First-principles data

When an In atom (neighbours O at 2.05, 2.06, 2.11, 2.18 and 2.49 Å; nearest metal Ga at 3.01 Å; 4.38 Å from the defect) at an O vacancy (charge +1; the missing O was bonded to 2 In and 1 Ga; nearest metals In at 2.0 Å, In at 2.2 Å, Ga at 2.8 Å, Zn at 3.8 Å and Zn at 4.0 Å) in amorphous InGaZnO4 of low density (5.53 g/cm³) is calculated with r²SCAN (remark: a learned potential made the glass; this form is never the stable one in HSE06), the s-like net spin within the atom's PAW radius is 0.003 electrons, the p component of the local spin magnetization in the PAW sphere is -0.001 electrons and the d component of the site-projected spin magnetisation (PAW sphere) is 0.001 electrons.